- rocksalt dysprosium bismuthide: r2SCAN+rVV10 density 10.03 g/cm³, energy above competing phases -264 meV/atom, states at Fermi level 0.12 per eV per atom
- monoclinic Tl2Te3 (dithallium tritelluride) in C2/c: r2SCAN+rVV10 density 7.88 g/cm³, energy above competing phases -3 meV/atom, cohesive energy 2.67 eV/atom; vs lab value: Tl2Te3 (monoclinic, Cc): density = 7.988 g/cm³ (X-ray density, X-ray diffraction)
- zinc-blende GaN in F-43m, no spin: r2SCAN+rVV10 density 6.12 g/cm³, cohesive energy 4.59 eV/atom; vs lab value: GaN (wurtzite, P63mc): cohesive energy = 4.48 eV per atom; GaN (zincblende, F-43m): density = 6.095 g/cm³
- La4YTe7 in C2/m: r2SCAN+rVV10 density 6.00 g/cm³, energy above competing phases 28 meV/atom, cohesive energy 5.05 eV/atom, states at Fermi level 0.17 per eV per atom